Compound	Symmetry	Theory	Maximum PM-phase persistent d-shell moment [Bohr magnetons]	Largest instantaneous d-shell magnetic moment [Bohr magnetons]
MnNiF6	R-3	PBEsol+DMFT	2.957	3.081